electron-induced dipolar dissociation of gaseous AlHI into I⁻ and AlH⁺
functional: B2GP-PLYP-D3(BJ)//ωB97X-D3(BJ)
remark: not checked against measurements
thermochemical threshold energy at 0 K: 7.45 eV

substrate-free GeO2 film (tetragonal rutile, P42/mnm) with (001) orientation and 13 layers of cations, bare
functional: r2SCAN+rVV10
remark: not checked against measurements
mean cation Bader charge in cation layer 1 (counted from the surface, mean of both faces): 2.38 e
mean cation Bader charge in cation layer 2 (counted from the surface, mean of both faces): 2.53 e
mean cation Bader charge in cation layer 3 (counted from the surface, mean of both faces): 2.58 e
mean cation Bader charge in cation layer 4 (counted from the surface, mean of both faces): 2.58 e
mean cation Bader charge in cation layer 5 (counted from the surface, mean of both faces): 2.59 e
mean cation Bader charge in cation layer 6 (counted from the surface, mean of both faces): 2.59 e

In-Ga-O in the amorphous phase (In:Ga at. ratio 1:5), H atom (of a hydroxyl; nearest O at 0.999 and 1.73 Å; its O has Ga at 1.91 Å (which has 4 O), Ga at 1.97 Å (5 O)) at interstitial H (charge +1; as a hydroxyl; nearest metals Ga at 2.3 Å, Ga at 2.4 Å, Ga at 2.5 Å, In at 3.1 Å and In at 3.2 Å)
functional: HSE06 on r2SCAN geometries
remark: such values missed their lab check, which had only other elements; a learned potential made the glass
quadrupole coupling C_Q of ²H: 0.197 MHz
field-gradient asymmetry η: 0.07

the gas-phase ion-pair formation e⁻ + TeCl(OiPr) → TeCl⁻ + OiPr⁺ (rearranged) + e⁻
functional: B2GP-PLYP-D3(BJ)//ωB97X-D3(BJ)
remark: not checked against measurements
thermochemical threshold energy at 0 K: 5.68 eV

P21/c monoclinic phase of HfO2 with Al dopants on 3.12% of cation sites and Ta co-dopants on 3.12%, stress-free, one quasi-random Hf30AlTaO64 cell
functional: r2SCAN+rVV10
mean Bader charge of Al: 2.60 e
mean Bader charge of Hf: 2.72 e
mean Bader charge of Ta: 3.04 e
mean Bader charge of O: -1.36 e

O solute at the (20-21)[1-210] STGB in hcp Ru, 1.39 solute atoms per nm²
functional: r²SCAN
remark: this method missed its lab check
segregation energy from its most stable site in bulk Ru (negative if bound) (most stable site): -1.19 eV

amorphous In-Ga-Zn-O (In:Ga:Zn = 1:2:1), In atom (bonded to 6 O; 3.40 Å from the defect) at an O vacancy holding two H (charge +2; as one H on metal and a hydroxyl; the missing O was bonded to 1 In, 2 Ga and 1 Zn; nearest metals Ga at 1.7 Å, Ga at 2.2 Å, In at 2.4 Å, Zn at 2.5 Å and Zn at 3.6 Å)
functional: LAK on r2SCAN geometries
remark: such values missed their lab check, which had only other elements; a learned potential made the glass
quadrupole coupling C_Q of ¹¹⁵In: -241 MHz

amorphous form of InGaZnO4, hydroxyl's O at interstitial H (charge +1)
functional: r2SCAN with a full core hole
remark: such values missed their lab check; a learned potential made the glass; some sites aren't minima in HSE06; some sites include a lasting rearrangement of the glass
centroid of the O K-edge absorption (over 528 to 548 eV, with 1 eV broadening, calibrated to ZnO's measured peak, mean over the 4 sites where it's bonded to 1 In and 1 Zn): 539.31 eV
centroid of the O K-edge absorption (over 528 to 548 eV, with 1 eV broadening, calibrated to ZnO's measured peak, mean over the 11 sites where it's bonded to 1 In and 2 Zn): 539.48 eV
shift of the onset of the O K-edge absorption (relative to the same atom without the defect, mean over 61 sites): 1.87 eV
shift of the onset of the O K-edge absorption (relative to the same atom without the defect, lowest of 61 sites): 1.07 eV
shift of the onset of the O K-edge absorption (relative to the same atom without the defect, highest of 61 sites): 2.80 eV
scatter (1σ) of the shift of the onset of the O K-edge absorption (over 61 sites): 0.35 eV

H/Si0.5Ge0.5(100)-(2×1) with 1 H on every dimer atom, reaction Si-H* + WF6 → Si-WF5* + HF (ligand exchange on a hydrogen-ended surface), 1.22 nm² cell
functional: r2SCAN+rVV10
remark: one random arrangement of the alloy
zero-point correction to the activation barrier (from the adsorbed state): -0.06 eV
zero-point correction to the transition-state energy (relative to the separated reactants): -0.05 eV
zero-point correction to the adsorption energy before reaction: 0.01 eV
zero-point correction to the reaction energy (from the separated reactants to the separated products): -0.01 eV

beta-gallium(III) oxide, N_O, on the O site with 4 Ga neighbours at a mean 2.01 Å, net spin 1 μB at charge 0 and 0 μB at charge -1, in a metastable form at charge 0
functional: HSE
remark: such values missed their lab check
relaxation energy (charge 0, from the geometry of charge -1): 1.20 eV
Huang Rhys factor (charge 0, from the geometry of charge -1): 35
effective phonon energy (charge 0, along the 0/-1 configuration coordinate): 28 meV
relaxation energy (charge -1, from the geometry of charge 0): 1.57 eV
Huang Rhys factor (charge -1, from the geometry of charge 0): 35
effective phonon energy (charge -1, along the 0/-1 configuration coordinate): 41 meV

ZrO2 in the tetragonal P42/nmc structure with Sr replacing 3.12% of the cations, charge-balanced by vacancies on 1.56% of the O sites, clamped to the polar phase's (111) plane at +1% biaxial strain, in its own lowest orientation, one quasi-random Zr31SrO63 cell
functional: r²SCAN
remark: the same calculation in r2SCAN+rVV10 missed its lab check; the tetragonal cell is distorted, and is tetragonal only on average
mean static permittivity (at fixed strain): 38.9
static permittivity normal to the film (at fixed strain, with its fourfold axis at about 55° to the film's normal): 35.0
lowest principal static permittivity (at fixed strain): 21.4
middle principal static permittivity (at fixed strain): 44.7
highest principal static permittivity (at fixed strain): 50.6

a free-standing (001) film of 3 cation layers cut from polar orthorhombic (Pca21) ZrO2, polar axis c, bare, faces named by its polarization as cut
functional: r2SCAN+rVV10
remark: not checked against measurements; the film left that phase as it relaxed, and what it became depends on the search
excess stress per face along the cell's 5.06 Å edge (positive if tensile): 0.54 N/m
excess stress per face perpendicular to the cell's 5.06 Å edge (positive if tensile): 2.50 N/m
magnitude of the shear excess stress per face along the cell's 5.06 Å edge: 0.05 N/m